First-principles data

Q: What does LDA give for Au₄Sn₂BiSb [P2, monoclinic] (remark: doubtful: it includes the strain energy of another functional's geometry)?
A: The energy relative to the ordered I4/mmm structure is -0.697 meV per atom.